Crystal, Symmetry, Theory, Remark, Result
Fe8AuAl, #51, r²SCAN, -, maximum atomic magnetic moment μ_max 3.11 μB; μ0M 1.95 T; magnitude of the spin polarisation P at the Fermi energy 47 %; energy change from FM to the most stable non-FM ordering 44 meV per magnetic atom
Mn2TaAl, #225, r²SCAN, -, maximum atomic magnetic moment μ_max 2.95 μB; μ0M 0.92 T; magnitude of the spin polarisation P at the Fermi energy 9 %; energy change from FM to the most stable non-FM ordering 105 meV per magnetic atom
Mg8TiHg7, P4/mmm, r²SCAN, -, maximum atomic magnetic moment μ_max 1.48 μB; μ0M 0.00 T; magnitude of the spin polarisation P at the Fermi energy 0.00 %; energy change from FM to the most stable non-FM ordering -68 meV per magnetic atom
CmGa15As16, #217, r²SCAN, the magnetic order is undecided, maximum atomic magnetic moment μ_max 6.73 μB; μ0M 0.11 T; energy change from FM to the most stable non-FM ordering 0.0 meV per magnetic atom
KGdSnO4, P-421m, r²SCAN, the magnetic order is undecided, maximum atomic magnetic moment μ_max 6.83 μB; μ0M 0.00 T; energy change from FM to the most stable non-FM ordering -1 meV per magnetic atom
Cs2Li2Ni3Mn2O6(AsO4)2, #2, r²SCAN+U+rVV10, the magnetic order is undecided, maximum atomic magnetic moment μ_max 2.73 μB; μ0M 0.28 T; energy change from FM to the most stable non-FM ordering -19.9 meV per magnetic atom
NiZr7Te14, #147, r²SCAN, the magnetic order is undecided, maximum atomic magnetic moment μ_max 0.87 μB; μ0M 0.01 T; magnitude of the spin polarisation P at the Fermi energy 35 %; energy change from FM to the most stable non-FM ordering 3 meV per magnetic atom
VSeS, #216, r²SCAN, -, maximum atomic magnetic moment μ_max 1.23 μB; μ0M 0.00 T; magnitude of the spin polarisation P at the Fermi energy 0.00 %; energy change from FM to the most stable non-FM ordering -7.7 meV per magnetic atom
ScZr3N3, #221, r²SCAN, the magnetic order is undecided, maximum atomic magnetic moment μ_max 0.07 μB; μ0M 0.08 T; magnitude of the spin polarisation P at the Fermi energy 27 %; energy change from FM to the most stable non-FM ordering 1 meV per magnetic atom
Er8BeAl7O24, P1, r²SCAN0, 4f moments left out; the magnetic order is undecided, maximum atomic magnetic moment μ_max 0.69 μB; μ0M 0.00 T
SrCo3Rh3As4, #187, r²SCAN, -, maximum atomic magnetic moment μ_max 1.38 μB; μ0M 0.00 T; magnitude of the spin polarisation P at the Fermi energy 0.00 %; energy change from FM to the most stable non-FM ordering -22 meV per magnetic atom
NiPt2InTe2, #194, r²SCAN, the magnetic order is undecided, maximum atomic magnetic moment μ_max 0.38 μB; μ0M 0.05 T; magnitude of the spin polarisation P at the Fermi energy 9 %; energy change from FM to the most stable non-FM ordering 3 meV per magnetic atom
Y2ScSi2, P4/mbm, r²SCAN, -, maximum atomic magnetic moment μ_max 0.18 μB; μ0M 0.06 T; magnitude of the spin polarisation P at the Fermi energy 14 %
VRuPd, #129, r²SCAN, -, maximum atomic magnetic moment μ_max 0.88 μB; μ0M 0.00 T; magnitude of the spin polarisation P at the Fermi energy 0.00 %; energy change from FM to the most stable non-FM ordering -13 meV per magnetic atom
Ni5Pt3, #65, r²SCAN, -, maximum atomic magnetic moment μ_max 0.94 μB; μ0M 0.63 T; magnitude of the spin polarisation P at the Fermi energy 71 %; energy change from FM to the most stable non-FM ordering 39 meV per magnetic atom
Ca2Fe9Al8, #166, r²SCAN, -, maximum atomic magnetic moment μ_max 2.51 μB; μ0M 0.00 T; magnitude of the spin polarisation P at the Fermi energy 0.00 %; energy change from FM to the most stable non-FM ordering -7 meV per magnetic atom
GdTiTaO6 (gadolinium titanium tantalate), #30, r²SCAN, -, maximum atomic magnetic moment μ_max 6.87 μB; μ0M 0.00 T; energy change from FM to the most stable non-FM ordering -1 meV per magnetic atom
Sr3Ca3CuNi4O15, #1, r²SCAN, the magnetic order is undecided, maximum atomic magnetic moment μ_max 0.80 μB; μ0M 0.04 T; energy change from FM to the most stable non-FM ordering 0.0 meV per magnetic atom
Zr2TiTe2, I4/mmm, r²SCAN+rVV10, -, maximum atomic magnetic moment μ_max 1.30 μB; μ0M 0.00 T; magnitude of the spin polarisation P at the Fermi energy 0.00 %; energy change from FM to the most stable non-FM ordering -149 meV per magnetic atom
Ti2TaO6, #136, r²SCAN, the magnetic order is undecided, maximum atomic magnetic moment μ_max 0.34 μB; μ0M 0.12 T; magnitude of the spin polarisation P at the Fermi energy 100 %; energy change from FM to the most stable non-FM ordering 2 meV per magnetic atom
Cu6IrO8, #2, r²SCAN, -, maximum atomic magnetic moment μ_max 0.59 μB; μ0M 0.07 T; magnitude of the spin polarisation P at the Fermi energy 100 %
AlGeVO5, #62, r²SCAN, -, maximum atomic magnetic moment μ_max 1.51 μB; μ0M 0.00 T; energy change from FM to the most stable non-FM ordering -9 meV per magnetic atom
Fe2RhB2, #65, r²SCAN, -, maximum atomic magnetic moment μ_max 2.46 μB; μ0M 1.37 T; magnitude of the spin polarisation P at the Fermi energy 27 %; energy change from FM to the most stable non-FM ordering 7.3 meV per magnetic atom
Mn2SbTe, #187, r²SCAN, the magnetic order is undecided, maximum atomic magnetic moment μ_max 4.21 μB; μ0M 0.00 T; magnitude of the spin polarisation P at the Fermi energy 0.00 %; energy change from FM to the most stable non-FM ordering -2 meV per magnetic atom